DFT-r2SCAN run on CrNiF₆ (space group R3̄, No. 148) finished: maximum site-projected spin moment = 1.824 μ_B
HISS run on K2MnCl4Br2 (space group I4/mmm), (101) surface, 5.7 Å film finished: maximum site-projected spin moment = 3.482 μ_B
DFT-HSE06 run on Mn3Ga, (10-10) film, about 9 Å thick, with Al for the outermost Ga finished: maximum site-projected spin moment = 3.812 μ_B
Hartree-Fock run on CaMoSiO5 (space group C2/c) finished: maximum site-projected spin moment = 1.345 μ_B
DFT-r2SCAN run on Rb2IrO2F4 (space group C2/m) finished: maximum site-projected spin moment = 0.358 μ_B
DFT-HSE06 run on Ti3InAl4N8 (space group P3m1) finished: maximum site-projected spin moment = 0.675 μ_B
DFT-PBEsol run on Li₂FeAlO₄ (space group Pmn2₁, No. 31) finished: maximum site-projected spin moment = 3.887 μ_B
HSEsol run on Ba₃Hf₂MoO₉ (space group P3̄m1, No. 164) finished: maximum site-projected spin moment = 1.593 μ_B
r²SCAN+rVV10 run on FeGeOSe (space group Pca21), sheet, 2 layers (remark: not the ground state; doubtful: the cells may differ in a second way, such as a distortion that only some of them made, so their differences needn't come from the stated change) finished: maximum site-projected spin moment = 3.479 μ_B
DFT-r2SCAN run on Ba₃Fe₃Si₂TaO₁₄ (space group P321, No. 150) (remark: not the ground state) finished: maximum site-projected spin moment = 3.874 μ_B
DFT-PBEsol run on Fe₆ZrGe₄ (space group R3̄m, No. 166), (0001)-oriented surface, 6.6 Å film (remark: not the ground state) finished: maximum site-projected spin moment = 2.130 μ_B
DFT-PBEsol run on ordered In₀.₅Ga₀.₅MnO₃ (space group R3, No. 146) finished: maximum site-projected spin moment = 3.823 μ_B
DFT-PBEsol run on MoZnInF₆ (space group P312, No. 149), Moᵢ (q = 0) center, 27-atom cell (remark: doubtful) finished: maximum site-projected spin moment = 2.304 μ_B
DFT-HSE06 run on Mn₂Ta₂O₇ (space group C2/m, No. 12) (remark: not the ground state) finished: maximum site-projected spin moment = 4.390 μ_B
DFT-PBEsol run on Ni₂PtF₈, (001) film, about 8 Å thick (on the ordered crystal's own axes), with Cl for the outermost F finished: maximum site-projected spin moment = 1.657 μ_B
MS1 run on Rb₂LiCrBr₆ (space group P3̄m1, No. 164) finished: maximum site-projected spin moment = 2.956 μ_B